Computed values

When aqueous [Ta(C4H3O5)(OH)3]⁻ (distorted octahedral, singlet, ligand bound by 1 alcohol O and 2 carboxyl O; ligand, in any protonation state: L-malate) is calculated with B3LYP-D4/C-PCM with no outer waters, the bond length from Ta to the ligand's alcohol O is 1.970 Å, the shortest bond length from Ta to the ligand's carboxyl O is 2.138 Å, the longest bond length from Ta to the ligand's carboxyl O is 2.156 Å, the shortest bond length from Ta to hydroxide is 1.929 Å and the longest bond length from Ta to hydroxide is 1.938 Å.